Crystal & Symmetry & Case & Functional & Calculated band gap E$_g$ [eV] \\
\hline
CaRhIn & Pnma, No. 62 & - & r2SCAN meta-GGA & 0.00 \\
Cs$_2$SrPbF$_6$ & Pc, No. 7 & - & HSE06 hybrid DFT & 5.21 \\
Ba$_2$Mn$_2$OSe$_2$F$_2$ & I4/mmm, No. 139 & - & HSE06 hybrid DFT & 2.66 \\
SrMg$_2$Sb$_2$ & P$\bar{3}$m1, No. 164 & - & DD-r2SCANH with spin-orbit coupling & 1.59 \\
KSbAs & C2/m, No. 12 & - & HSE06 hybrid DFT & 0.54 \\
RhIn$_7$ & P2$_1$/c, No. 14 & without spin polarization & r2SCAN meta-GGA & 0.00 \\
Hg$_3$ZrS$_2$Cl$_6$ & P2$_1$/c, No. 14 & - & HSE06+D3 & 3.95 \\
BaAgPb3 & I4mm & - & DFT-LDA & 0.00 \\